1. tetragonal Cd2SiAs2Br2 (space group I-42d): HSE06 computed Eg (direct) 1.45 eV, computed band gap in the presence of spin-orbit coupling 1.43 eV
2. Pr2PdSnO7 (space group Imma), neutral O vacancy, O-rich: PBEsol formation enthalpy 2.27 eV